First-principles data

compound  symmetry  theory  result
CdBeS2  P-4m2  r²SCAN  principal component of the electric field gradient at the cadmium site -8.54 ×10²¹ V/m²; cadmium electric field gradient (EFG) asymmetry parameter 0.00; principal component of the electric field gradient at the beryllium site 0.17 ×10²¹ V/m²; beryllium electric field gradient (EFG) asymmetry parameter 0.00; absolute value of the nuclear quadrupole coupling constant of beryllium 0.217 MHz; Be NQR frequency ν_NQR (highest line) 0.109 MHz
SrPd4Bi12  Im-3  r2SCAN+rVV10  principal component of the electric field gradient at the strontium site 0.00 ×10²¹ V/m²; principal component of the electric field gradient at the bismuth site -12.1 ×10²¹ V/m²; bismuth electric field gradient (EFG) asymmetry parameter 0.93; absolute value of the nuclear quadrupole coupling constant of bismuth 123 MHz; Bi NQR frequency ν_NQR (highest line) 19.0 MHz
CdC4O4·2H2O  P21/c  r2SCAN+rVV10  principal component of the electric field gradient at the cadmium site 7.72 ×10²¹ V/m²; cadmium electric field gradient (EFG) asymmetry parameter 0.28
HfNiC  P-62m  r²SCAN  principal component of the electric field gradient at the hafnium site 4.71 ×10²¹ V/m²; hafnium electric field gradient (EFG) asymmetry parameter 0.02; absolute value of the nuclear quadrupole coupling constant of hafnium 384 MHz; Hf NQR frequency ν_NQR (highest line) 82.3 MHz; principal component of the electric field gradient at the nickel site 2.27 ×10²¹ V/m²; nickel electric field gradient (EFG) asymmetry parameter 1
Sc4Rh2PdAg  R-3m  r²SCAN  principal component of the electric field gradient at the rhodium site -0.54 ×10²¹ V/m²; rhodium electric field gradient (EFG) asymmetry parameter 0.00; principal component of the electric field gradient at the palladium site 0.67 ×10²¹ V/m²; palladium electric field gradient (EFG) asymmetry parameter 0.00; absolute value of the nuclear quadrupole coupling constant of palladium 10.6 MHz; Pd NQR frequency ν_NQR (highest line) 3.19 MHz
Ba2Ta5O9  P4/mmm  r²SCAN  principal component of the electric field gradient at the barium site -0.40 ×10²¹ V/m²; barium electric field gradient (EFG) asymmetry parameter 0.00; absolute value of the nuclear quadrupole coupling constant of barium 2.27 MHz; Ba NQR frequency ν_NQR (highest line) 1.13 MHz
Ca3Ce2TiAs6  C2/m  r²SCAN  principal component of the electric field gradient at the titanium site -0.176 ×10²¹ V/m²; titanium electric field gradient (EFG) asymmetry parameter 0.61; absolute value of the nuclear quadrupole coupling constant of titanium 1.05 MHz; Ti NQR frequency ν_NQR (highest line) 0.216 MHz
Ba2LaGaTe5  Cmc21  r2SCAN+rVV10  principal component of the electric field gradient at the lanthanum site 1.15 ×10²¹ V/m²; lanthanum electric field gradient (EFG) asymmetry parameter 0.56; absolute value of the nuclear quadrupole coupling constant of lanthanum 5.71 MHz; La NQR frequency ν_NQR (highest line) 1.18 MHz; principal component of the electric field gradient at the gallium site -4.13 ×10²¹ V/m²; gallium electric field gradient (EFG) asymmetry parameter 0.06
Cs3Li2NpBr9  P-3m1  r2SCAN+U  principal component of the electric field gradient at the lithium site 0.121 ×10²¹ V/m²; lithium electric field gradient (EFG) asymmetry parameter 0.00; absolute value of the nuclear quadrupole coupling constant of lithium 0.117 MHz; Li NQR frequency ν_NQR (highest line) 0.058 MHz
CuC4N2H4Cl2  C2/m  r2SCAN+rVV10  principal component of the electric field gradient at the nitrogen site -6.50 ×10²¹ V/m²; nitrogen electric field gradient (EFG) asymmetry parameter 0.48; absolute value of the nuclear quadrupole coupling constant of nitrogen 3.21 MHz; N NQR frequency ν_NQR (highest line) 2.80 MHz; principal component of the electric field gradient at the hydrogen site 2.79 ×10²¹ V/m²; hydrogen electric field gradient (EFG) asymmetry parameter 0.07
PdZn5  Cmmm  r²SCAN  principal component of the electric field gradient at the palladium site -0.92 ×10²¹ V/m²; palladium electric field gradient (EFG) asymmetry parameter 0.13; absolute value of the nuclear quadrupole coupling constant of palladium 14.6 MHz; Pd NQR frequency ν_NQR (highest line) 4.38 MHz
MgZr2In5  Pbam  r²SCAN  principal component of the electric field gradient at the magnesium site 1.09 ×10²¹ V/m²; magnesium electric field gradient (EFG) asymmetry parameter 0.25; absolute value of the nuclear quadrupole coupling constant of magnesium 5.27 MHz; Mg NQR frequency ν_NQR (highest line) 1.56 MHz; principal component of the electric field gradient at the zirconium site 0.49 ×10²¹ V/m²; zirconium electric field gradient (EFG) asymmetry parameter 0.98